Calculated properties

According to TASK on r2SCAN geometries, InAlP2(P-4m2):Se_P 3.12%, 6.8×10²⁰ cm⁻³ (periodically doped ordered alloy, neutral impurities, r2SCAN cell parameters from before doping, excluding SOC) (remark: the same calculation in HSE06 missed its lab check; the sampled k-points may miss some valleys) has an optical effective mass of the undoped host with the same number of electrons added in a jellium background of 0.472 mₑ and an unscreened Drude plasma energy with the dopants replaced by jellium at the same free-electron density of 1.41 eV.

At the HSE06 on r2SCAN geometries level, BP (F-43m) with S on 3.12% of the P sites (1.3×10²¹ cm⁻³) (periodic array of neutral dopants, at the undoped r2SCAN lattice, no spin-orbit coupling) (remark: this method missed its lab check) shows a rigid-band electron optical effective mass of the undoped host at equal carrier density of 0.410 mₑ and an unscreened ħω_p (undoped host, rigid bands, same electron concentration) of 2.12 eV.